the NH3-aided breaking of the Si-Si bond by H2O under aqueous conditions in silicon modeled as the cluster SiH(OH)2-SiH3 (3 further explicit waters, etchant at 1 mol/L, associative path) was studied in PBE0-D3(BJ)/SMD//B3LYP-D4 (remark: this method missed its lab check), where its Gibbs free energy barrier at 25 °C (largest rise from the reactants or any preceding minimum) equals 49.7 kJ mol⁻¹ and its common logarithm of the transition-state theory (TST) rate per bond per second in 1 molar etchant at 25 °C equals 4.1.
the aqueous oxidation of the Si-Si bond of SiH3-SiH3 (a cluster model of silicon) by HO2⁻ (1 further explicit water, etchant at 1 mol/L, an alternative to the lowest path found, multistep oxidation) was studied in PBE0-D3(BJ)/SMD//B3LYP-D4 (remark: this method missed its lab check; with so few waters the barrier may be far off), where its Gibbs free energy barrier at 25 °C (largest rise from the reactants or any preceding minimum) equals 35.1 kJ mol⁻¹.
Within LC-ωPBE-D3(BJ)/SMD//B3LYP-D4, Si–C bond cleavage in the SiC or SiCO cluster model Si(OH)3-CH2Si(OH)3 by HF in aqueous solution (3 further explicit waters, etchant at 1 mol/L, associative path) (remark: this method missed its lab check) is found to have a Gibbs free energy barrier at 25 °C (largest rise from the reactants or any preceding minimum) of 160.5 kJ mol⁻¹ and a common logarithm of the transition-state theory (TST) rate per bond per second in 1 molar etchant at 25 °C of -15.3.
Within PBE0-D3(BJ)/SMD//B3LYP-D4, the aqueous cleavage of the Si-N bond of Si(NH2)2(OH)-NHSiH3 (a cluster model of silicon nitride) by F⁻ (2 further explicit waters, etchant at 1 mol/L, an alternative to the lowest path found, associative path) (remark: this method missed its lab check; ωB97M-V's Si-N barriers are far below those from measured etch rates) is found to have a Gibbs free energy barrier at 25 °C (largest rise from the reactants or any preceding minimum) of 59.5 kJ mol⁻¹.
Within ωB97M-V/C-PCM//B3LYP-D4, Si–N bond cleavage by water, assisted by acetic acid, in the aqueous phase for the silicon nitride cluster Si(OH)3–N(SiH3)2 (3 further explicit waters, etchant at 1 mol/L, associative path) (remark: this method missed its lab check; ωB97M-V's Si-N barriers are far below those from measured etch rates) is found to have a Gibbs free energy barrier at 25 °C (largest rise from the reactants or any preceding minimum) of 82.9 kJ mol⁻¹ and a common logarithm of the transition-state theory (TST) rate per bond per second in 1 molar etchant at 25 °C of -1.7.
Within ωB97M-V/SMD//B3LYP-D4, the aqueous cleavage of the Si-Si bond of Si(OSiH3)2(SiH3)-SiH3 (a cluster model of silicon under its native oxide) by F⁻ (3 further explicit waters, etchant at 1 mol/L, an alternative to the lowest path found, associative path) (remark: this method missed its lab check; rough, as a constrained structure stands in for a saddle) is found to have a Gibbs free energy barrier at 25 °C (largest rise from the reactants or any preceding minimum) of 58.6 kJ mol⁻¹.
Si-H scission by NH2O⁻ (aq., Si(GeH3)3-H cluster for SiGe) (3 further explicit waters, etchant at 1 mol/L, an alternative to the lowest path found, associative path) was studied in PBE0-D3(BJ)/SMD//B3LYP-D4 (remark: this method missed its lab check; the vibrations don't confirm a saddle), where its Gibbs free energy barrier at 25 °C (largest rise from the reactants or any preceding minimum) equals 78.5 kJ mol⁻¹.
the silicon nitride wet-etch step in which H2O cleaves the Si-N bond of the model cluster Si(NH2)3-NH2 in aqueous solution (2 further explicit waters, in pure water, associative path) was studied in PBE0-D3(BJ)/SMD//B3LYP-D4 (remark: this method missed its lab check; ωB97M-V's Si-N barriers are far below those from measured etch rates), where its Gibbs free energy barrier at 25 °C (largest rise from the reactants or any preceding minimum) equals 76.8 kJ mol⁻¹ and its decadic logarithm of the Eyring–Polanyi rate per bond in s⁻¹ at 25 °C in neat water equals -0.7.
Within r²SCAN-D4/SMD//B3LYP-D4, the aqueous cleavage of the Si-O bond of Si(CH3)2-O in the ring Si(CH3)2O(SiH2O) (a cluster model of a low-k organosilicate) by HF with H3O⁺ (3 further explicit waters, etchant at 1 mol/L, its parts already together, an alternative to the lowest path found, direct path with no adduct) (remark: this method missed its lab check) is found to have a Gibbs free energy barrier at 25 °C (largest rise from the reactants or any preceding minimum) of 42.3 kJ mol⁻¹.
the cleavage of the Si–H bond in the Si(OSiH3)2(SiH3)–H cluster model of native silicon oxide by NH2O⁻ in aqueous solution (3 further explicit waters, etchant at 1 mol/L, associative path) was studied in LC-ωPBE-D3(BJ)/SMD//B3LYP-D4 (remark: this method missed its lab check), where its Gibbs free energy barrier at 25 °C (largest rise from the reactants or any preceding minimum) equals 49.2 kJ mol⁻¹ and its common logarithm of the transition-state theory (TST) rate per bond per second in 1 molar etchant at 25 °C equals 4.2.
Within LC-ωPBE-D3(BJ)/SMD//B3LYP-D4, Zr–O bond cleavage in the zirconium silicate cluster model Zr(OH)3–OSi(OH)3 by HF with H3O⁺ in aqueous solution (3 further explicit waters, etchant at 1 mol/L, its parts already together, a path on which the metal first binds the new group) (remark: this method missed its lab check; the metal has fewer neighbors than in many solids, so may react far more easily than its film; the metal may hold too few waters; ωB97M-V's barriers on metals are below measured ones; forms with a further bridge, which can be much lower, were left out) is found to have a Gibbs free energy barrier at 25 °C (largest rise from the reactants or any preceding minimum) of 58.6 kJ mol⁻¹ and a log10 k (Eyring, per bond, k in s⁻¹, 25 °C, 1 M preassociated etchant) of 2.5.
H3O⁺-mediated Ge–Si bond hydrolysis in GeH(SiH3)2–SiH3 (SiGe cluster model) in aqueous solution (3 further explicit waters, etchant at 1 mol/L, direct path with no adduct) was studied in ωB97M-V/C-PCM//B3LYP-D4 (remark: this method missed its lab check; ωB97M-V's barriers for Ge and SiGe are far above those from measured etch rates), where its Gibbs free energy barrier at 25 °C (largest rise from the reactants or any preceding minimum) equals 207.9 kJ mol⁻¹ and its common logarithm of the transition-state theory (TST) rate per bond per second in 1 molar etchant at 25 °C equals -23.6.